First-principles data

DD-RSH-CAM run on cubic BAs [F-43m], interstitial O finished: distance between O and its nearest neighbor B in the 0 charge state = 1.37 angstrom